Calculated properties

* decomposition of surface-bound CH2C(C)CH to surface-bound CH2C(C)C and hydrogen adatom on Ru(0001): optB88-vdW//rev-vdW-DF2 (remark: not checked against measurements) ΔE of reaction with adsorbates at infinite separation 0.31 eV